First-principles data

LAK on r2SCAN geometries gives a Ga atom (bonded to 4 O; 3.67 Å from the defect) at interstitial H (charge +1; as a hydroxyl; nearest metals Zn at 2.3 Å, Ga at 2.5 Å, In at 2.6 Å, Zn at 2.8 Å and In at 2.9 Å) in low-density amorphous structure of InGaZnO₄ at 5.53 grams per cubic centimetre (remark: such values missed their lab check; a learned potential made the glass) a gallium-71 quadrupolar coupling C_Q of -19.5 MHz.